Computed values

We ran r²SCAN with semicore states on an O atom (bonded to 1 In, 1 Ga and 1 Zn at 1.80 to 2.05 Å) in amorphous InGaZnO4 of low density (5.24 g/cm³) (defect-free, quenched sample 4) (remark: such values missed their lab check; a learned potential made the glass) and found that its ¹⁷O quadrupole coupling constant (C_Q) is -5.37 MHz.